Computed values

1. MnSc2AlO6 (manganese scandium aluminum oxide) [P-6m2, #187]: r2SCAN+U calculated band gap 1.25 eV
2. Sc2SbS7 [C2]: r2SCAN+rVV10 net magnetization 0.00 Bohr magnetons per atom